the reactant complex of the gas-phase protolysis MoF5 + (CH3)2NNH2 → Mo(CH3N(CH3)NH)F4 + HF, doublet by PBE0-D3(BJ)//ωB97X-D3(BJ) (remark: not checked against measurements) → relative enthalpy at 298 K (vs. separated reactants) -140.1 kJ mol⁻¹
AlH(CH3) adsorbed on Al-terminated γ-TiAl(110) precovered with 3.7 CH3CH(CH3)O per nm², 1.37 nm² cell by rev-vdW-DF2 (remark: the layer rearranges into a higher form than its reference, and a lower one may exist; the search may have missed a lower arrangement of the layer) → shortest bond between an Al atom of the adsorbate and an Al atom of the surface 2.66 Å, closest Al(ads)–Ti(surf) contact 2.77 Å, closest H(ads)–Ti(surf) contact 1.87 Å, Al–C bond length in the adsorbate 1.99 Å, C–H bond length in the adsorbate 1.10 Å, Al–H bond length in the adsorbate 1.87 Å
α-cristobalite SiO2(101) with 4.9 Q³ silanols/nm², O atom (in C4H13N2O3Si; bonded to H and O; accepting an H bond from O, donating an H bond to O) of the adsorbed product of the step O-SiH(NMe2)2* + O3 → O-Si(NMe2)2(OOOH)* (earlier: SiH(NMe2)3 binds at O-H and loses NMe2 as HNMe2), surface coverage 0.61 nm⁻² by r²SCAN on r²SCAN+rVV10 geometries (remark: the product may have lower forms; less sure, as electrons probably drifted into a level that the hole pulls down) → net Bader charge of the core-ionized oxygen atom, core-hole charge included -0.45 e, Bader electron gain ΔN of the adsorbate in response to core ionization (overestimates the transferred charge) 0.09
gas-phase ligand exchange between WHCl4 and SiH4 to form WH2Cl3 and SiH3Cl by ωB97M-V//ωB97X-D3(BJ) (ωB97X-V for some structures) → Eckart tunneling correction factor for the highest transition state at 100 °C 1, Eckart tunneling correction factor for the highest transition state at 200 °C 1, Eckart tunneling correction factor for the highest transition state at 300 °C 1, Eckart tunneling correction factor for the highest transition state at 400 °C 1
reaction Ni(Me-amd)2* → Ni(Me-amd)* + Me-amd* on Ni/Si-terminated NiSi(111) precovered with 5.2 Cl per nm², 1.54 nm² cell, Me-amd: N,N'-dimethylacetamidinate by r²SCAN+rVV10//rev-vdW-DF2 (remark: the same calculation in rev-vdW-DF2 missed its lab check on clean surfaces' barriers; the saddle has no imaginary mode on a rigid slab; the surface itself rearranges; the layer rearranges into a higher form than its reference, and a lower one may exist; the search may have missed a lower arrangement of the layer) → Ea,app (from the gas-phase reactant) -4.12 eV, transition-state destabilization relative to the clean surface, both energies referenced to the gas (positive = less stable) 0.97 eV
N2H4* → NH2NH* + H* step on the (10-15) facet of Ru precovered with 0.6 p-cymene per nm², 1.69 nm² cell, cymene: p-cymene by rev-vdW-DF2 (remark: not checked against measurements; the search may have missed a lower arrangement of the layer) → reaction energy with each species adsorbed separately -0.42 eV
V_O near the a-Al2O3/a-SiO2 interface, 2.6 angstroms inside the Al2O3 (amorphous) from interface 1 by HISS (remark: one site in one model; a metastable level in HSE06; the glass itself may hold the carrier; the same calculation in HSE06 missed its lab check) → ε(-1/-2) − E_VBM, a-Al2O3 5.84 eV
Al7BN8 [Cm, #8], Au_Al defect, chemically ordered alloy, 4b site, 4 N neighbors, mean bond length 1.90 Å by G₀W₀@r²SCAN + r²SCAN relaxation energies (remark: spin-orbit coupling matters here, and is left out; less sure for a partly filled d or f shell; a charge may not be stable; the host's gap may be too narrow; not converged with the cell's size; not checked against measurements) → trap level Et − Ev (0/-) 2.55 eV, trap level Et − Ev (-/2-) 2.68 eV